Simulation summary

Task: estimate the RPBE//r²SCAN+rVV10 result for the reaction O-GaEt2* + N2O → O-GaEt(OEt)* + N2 (oxidant's insertion; following O-H* + GaEt3 → O-GaEt2* + C2H6; the grafted Ga is bonded to one O and one OH of the surface) on hydroxylated α-cristobalite SiO2(101) (single silanols, 4.9 OH/nm²) (cell area 1.63 nm²) (remark: not checked against measurements).
Answer: transition-state energy above the adsorbed reactants 1.72 eV, E(TS) − E(separated reactants) 1.85 eV, Ea,rev (from adsorbed products) 4.54 eV and maximum rise in energy from any state to a later one on the full reaction and desorption profile 1.85 eV